1. MoSi$_2$ in contact with ZnSe(110): r²SCAN with HSE06 band edges (remark: this method failed a lab check: a barrier's change between two contacts on one III–V crystal; this method failed a lab check: a barrier's change between two nitrides or other such compounds on Si or Ge) φ$_{Bn}$ 0.98 eV, φ$_{Bp}$ 1.32 eV
2. V$_2$AlC(0001)/SnO$_2$(101) stack: r²SCAN+rVV10 (remark: this method failed a lab check: work of separation) interfacial work of separation 4.66 J/m2
3. Rh(001) deposited on MgGa$_2$O$_4$(001): r²SCAN+rVV10 vertical distance across the interface 2.20 Å
4. amorphous Hf0.7Ge0.3O1.45N0.36 on 4H-SiC: dielectric-dependent PBE0 (remark: a learned potential made the glass) theoretical E$_g$ of the dielectric 4.891 eV
5. Ti$_3$Cu$_4$ in contact with O-terminated diamond(001): r2SCAN meta-GGA interfacial energy per unit area (γ$_{int}$) -4.97 J/m2
6. junction between YScO$_3$ and KTa$_x$Nb$_{1-x}$O$_3$ (x = 0.75) on a (001) SrTiO$_3$ substrate: a dielectric-dependent hybrid + spin-orbit coupling E$_v$(YScO$_3$) - E$_v$(KTa$_{0.75}$Nb$_{0.25}$O$_3$) 0.015 eV, theoretical band gap E$_g$ of YScO$_3$ 6.835 eV, theoretical band gap E$_g$ of KTa$_{0.75}$Nb$_{0.25}$O$_3$ 3.551 eV
7. VP$_4$ in contact with AlGaAs$_2$(001): r2SCAN meta-GGA interfacial energy per unit area (γ$_{int}$) 1.05 J/m2
8. ThNi$_2$(0001)/tetragonal ZrO$_2$(101) stack: r²SCAN+rVV10 (remark: this method failed a lab check: work of separation) interfacial work of separation 1.47 J/m2
9. P63/mcm Ti5Si3(0001) on Pmn21 AgCu2PS4(010): r²SCAN+rVV10 minimum interfacial distance 2.30 Å, dipole potential step across the interface -2.43 eV
10. WTe2 on PdSe2: r²SCAN+rVV10 areal binding energy 16.27 meV/Å², d$_{interlayer}$ 3.508 Å, interlayer dipole step -0.14 eV
11. film of amorphous Sc$_{0.9}$Ta$_{0.1}$O$_{1.6}$ on GaN: dielectric-dependent PBE0 (remark: a learned potential made the glass) theoretical E$_g$ of the dielectric 5.751 eV
12. amorphous BaTiO3 on 4H-SiC: r²SCAN with hybrid band edges (remark: a learned potential made the glass; this method failed a lab check: barrier for electrons) electron tunneling barrier 0.395 eV
13. Tl(0001) on B-ended ReB2(0001) (rhenium diboride structure): r²SCAN+rVV10 interfacial work of separation 1.08 J/m2, work of adhesion (capped at twice the metal surface energy) 0.94 J/m2, wetting angle 0 deg, vertical distance across the interface 2.65 Å
14. R-3m CdCN2(01-12) on P4/nmm BiOCl(001): r²SCAN+rVV10 interfacial work of separation 0.30 J/m2, minimum interfacial distance 3.02 Å, dipole potential step across the interface 0.40 eV
15. Tl(0001) deposited on TiO2-ended SrTiO$_3$(001): r²SCAN+rVV10 vertical distance across the interface 2.71 Å
16. P63mc CuI(11-20) on Pcca BiGaO3(100): r²SCAN+rVV10 interfacial work of separation 0.36 J/m2, minimum interfacial distance 1.99 Å, dipole potential step across the interface 1.43 eV